Computed values

Compound & System & Theory & Remark & Result \\
\hline
amorphous-phase SiO$_{2}$ & one N2 molecule, at rest in the deepest energy well of a single cell, centered 3.1 Å from the closest atom of the undisturbed matrix, with a closest contact of 3.07 Å between N and O & r2SCAN+rVV10 & a learned potential made the glass & Bader charge of the molecule 0.00 e; bond length in the molecule 1.112 Å; largest displacement of an atom of the glass 0.04 Å; strain energy of the glass 0.00 eV \\
porous OSG (SiCOH) with CH3/Si = 2/3 (Si$_{27}$C$_{18}$O$_{45}$H$_{54}$ cell) & one HF molecule, at rest in the deepest energy well of a single cell, centered 2.24 Å from the closest atom of the undisturbed matrix, with a closest contact of 1.64 Å between H and O & r2SCAN+rVV10 & the glass is a bond-switching model & Bader charge of the molecule -0.05 e; bond length in the molecule 0.958 Å; largest displacement of an atom of the glass 0.18 Å; strain energy of the glass 0.05 eV \\
organosilicate glass (SiCOH) with one methyl group to each Si (modelled as Si22C22O33H66) & one CH4 molecule, at one cell's lowest site, centred 2.64 Å from the nearest atom of the undisturbed glass, closest contact H to H 2.31 Å, at rest & r2SCAN+rVV10 & the glass is a bond-switching model & Bader charge of the molecule -0.01 e; longest bond length in the molecule 1.093 Å; largest displacement of an atom of the glass 0.32 Å; strain energy of the glass 0.02 eV \\